Computed values

Q: What does r2SCAN+rVV10 give for Cmcm YSi(001) on Fm-3m MgO(100)?
A: The shortest distance across is 2.41 Å and the interface dipole is 1.06 eV.

Task: estimate the r2SCAN+rVV10 result for CaWO<sub>4</sub>(101) covered by Au(111), coincidence cell 2.
Answer: shortest distance across 2.53 Å and interface dipole 0.839 eV

Task: estimate the r2SCAN+rVV10 result for trigonal SiO<sub>2</sub>(10-10) covered by LaFeO<sub>3</sub>(110).
Answer: shortest distance across 1.61 Å

Task: estimate the r2SCAN+rVV10 result for Sb<sub>2</sub>S<sub>3</sub>(100) covered by Pt(110).
Answer: shortest distance across 2.25 Å and interface dipole 0.382 eV

Q: What does r2SCAN+rVV10 give for Im-3m Ta(100) on Pmc21 AlGaN2(010) [wurtzite (10-10)]?
A: The shortest distance across is 2.14 Å and the interface dipole is 0.152 eV.

Task: estimate the r2SCAN+rVV10 result for TlF<sub>3</sub>(010) covered by Bi(01-12).
Answer: shortest distance across 2.56 Å and interface dipole -3.24 eV

Q: What does r2SCAN+rVV10 give for Cmcm HfGe2(010) on R-3c LaAlO3(01-12)?
A: The shortest distance across is 1.98 Å.

Q: What does r2SCAN+rVV10 give for BaZrO<sub>3</sub>(100) covered by Cu(111)?
A: The shortest distance across is 2.19 Å and the interface dipole is 1.76 eV.

Task: estimate the r2SCAN+rVV10 result for CaS(100) covered by HoRh(110).
Answer: shortest distance across 2.70 Å and interface dipole 1.62 eV

Q: What does r2SCAN+rVV10 give for Na<sub>2</sub>Se(111) covered by Ta<sub>2</sub>N(0001)?
A: The shortest distance across is 2.51 Å and the interface dipole is 2.85 eV.

Q: What does r2SCAN+rVV10 give for hexagonal GaN(0001)A covered by Ti<sub>8</sub>C<sub>5</sub>(0001), coincidence cell 2?
A: The shortest distance across is 1.94 Å and the interface dipole is -1.40 eV.

Q: What does r2SCAN+rVV10 give for hexagonal MoTe<sub>2</sub>(0001) covered by ZrTe<sub>3</sub>(10-1)?
A: The shortest distance across is 3.62 Å and the interface dipole is 0.160 eV.